First-principles data

r²SCAN+SOC run on Ti3Mo2Zn (P4/mmm), (101) surface, 12.0 Å film finished: E_vac − EF = 3.41 eV
r2SCAN run on InGaBSb3 (Imm2), (100)-oriented surface, 8.3 Å thick film finished: E_vac − EF = 4.33 eV
vdW-DF-C09 run on Au4CuGa (Cmmm), (010)-oriented surface, 21.7 Å thick film finished: E_vac − EF = 4.86 eV
HISS run on Fe2Ir5Ni2 (C2/m), (100)-oriented surface, 10.5 Å thick film (remark: not the ground state) finished: E_vac − EF = 4.65 eV
optB86b-vdW run on Rh7Co2 (P-31m), (0001)-oriented surface, 12.8 Å thick film (remark: not the ground state) finished: E_vac − EF = 5.30 eV
PBEsol run on MoAl (Fd-3m), (110) surface, 6.5 Å film finished: E_vac − EF = 4.58 eV
optB86b-vdW run on BaCuAlSi2 (I-4m2), (100)-oriented surface, 8.7 Å thick film finished: E_vac − EF = 3.45 eV
LDA run on SnO, nitrogen substitutional on oxygen (N_O) in a sheet, doped with 25% nitrogen finished: E_vac − EF = 5.10 eV
HSE12s run on Ni5Zn2As (I4/mmm), (100)-oriented surface, 9.0 Å thick film finished: E_vac − EF = 4.50 eV
PBEsol run on LaRhNiSnAs (P4/nmm), (101)-oriented surface, 11.9 Å thick film finished: E_vac − EF = 3.31 eV
PBEsol run on V5Ga3 (I-4m2), (100) surface, 9.1 Å film finished: E_vac − EF = 4.54 eV
r2SCAN run on Ca3Ag3AsSb2 (P-62m), (10-10)-oriented surface, 6.3 Å thick film (remark: doubtful) finished: E_vac − EF = 3.29 eV
LDA run on YbAuSb, film with its surfaces parallel to the (10-10) planes, about 8 Å thick, with silver in place of the outermost gold finished: E_vac − EF = 4.45 eV
N12 run on Y4AsTe3 (I4/mmm), (100)-oriented surface, 9.0 Å thick film finished: E_vac − EF = 2.66 eV
r2SCAN run on CaIr2B2 (Fddd), (010) surface, 4.6 Å film finished: E_vac − EF = 4.32 eV
r²SCAN-L run on Au5Cu (P-62m), (10-10)-oriented surface, 17.0 Å thick film finished: E_vac − EF = 4.88 eV
PBEsol run on Cu3Au-type MnPd3, (111)-oriented surface, 4.4 Å thick film finished: E_vac − EF = 5.05 eV
optB88-vdW run on LaIrAs2 (R-3m), (11-20) surface, 8.1 Å film finished: E_vac − EF = 4.00 eV
r²SCAN+D3(BJ) run on W2ReS5Se (Cm), 2D sheet, 2-layer slab (remark: doubtful) finished: E_vac − EF = 4.33 eV
MS0 run on ScPt2In, film with its surfaces parallel to the (110) planes, thickness: approx. 9 Å (remark: doubtful) finished: E_vac − EF = 4.17 eV
HISS run on HfNbCSn, film with its surfaces parallel to the (10-10) planes, about 8 Å thick, with lead in place of the outermost tin finished: E_vac − EF = 3.76 eV
r2SCAN run on HfNbInC (P-3m1), (11-20)-oriented surface, 4.8 Å thick film finished: E_vac − EF = 3.81 eV
HSE06 run on TiNi2Cu (P4/mmm), (110) surface, 10.7 Å film finished: E_vac − EF = 4.56 eV
HISS run on Y6Ru5Ag, (001) film, about 7 Å thick ({110} on the underlying cubic axes), with Fe for the outermost Ru finished: E_vac − EF = 3.47 eV